Computed values

With r2SCAN on HSE06 geometries, we obtain for an Ag atom occupying a Mg lattice site (Ag_{Mg}) in magnesium monoxide (charge 0, spin 1/2, about D4h symmetry, nucleus: Mg with 6 O at 2.08 to 2.10 Å, 4.22 Å from the atom with the most spin, mean of 2 alike) (remark: the isotropic part lacks core polarization) an isotropic HFCC of magnesium-25 of -2.61 MHz and an anisotropic ²⁵Mg hyperfine coupling constant b (A∥ = a + 2b) of -0.52 MHz.